When the B interstitial in AgCa2Pd12Tl (Cmme) is calculated with BEEF-vdW, the binding energy of one added B atom is 1.79 eV, the volume that one added B atom takes up is 7.6 Å³ and the change of the cell's net moment with one B atom added is 0.00 μB.
We ran r2SCAN meta-GGA on the B interstitial in AuPd7 (Fm-3m) (remark: in a cell of 16 atoms) and found that its binding energy of one added B atom is 1.26 eV and its volume that one added B atom takes up is 8.2 Å³.
We ran r2SCAN meta-GGA on the B interstitial in Ir3Pt9Tm4 (Pm-3m) (remark: 4f moments left out) and found that its binding energy of one added B atom is 2.49 eV, its volume that one added B atom takes up is 7.7 Å³ and its change of the cell's net moment with one B atom added is 0.00 μB.
We ran r2SCAN meta-GGA on interstitial B in Ca4La6IrPd39Al10 (Pmm2) and found that its binding energy of one added B atom is 2.09 eV, its volume that one added B atom takes up is 4.7 Å³ and its change of the cell's net moment with one B atom added is 0.00 μB.
We ran r2SCAN meta-GGA on the B interstitial in Ir2Pt3 (R-3m) and found that its binding energy of one added B atom is -0.01 eV, its volume that one added B atom takes up is 9.4 Å³ and its change of the cell's net moment with one B atom added is 0.00 μB.
We ran r2SCAN meta-GGA on interstitial B in Y2RhPt5 (P-3m1) and found that its binding energy of one added B atom is 3.13 eV, its volume that one added B atom takes up is 5.6 Å³ and its change of the cell's net moment with one B atom added is -1.75 μB.
When interstitial B in Pd2Pt3 (R-3m) is calculated with r2SCAN meta-GGA, the binding energy of one added B atom is 1.02 eV, the volume that one added B atom takes up is 7.7 Å³ and the change of the cell's net moment with one B atom added is -5.57 μB.
When interstitial B in Y4Ru3Pt9 (Pm-3m) is calculated with r2SCAN meta-GGA, the binding energy of one added B atom is 3.09 eV, the volume that one added B atom takes up is 3.2 Å³ and the change of the cell's net moment with one B atom added is 3.12 μB.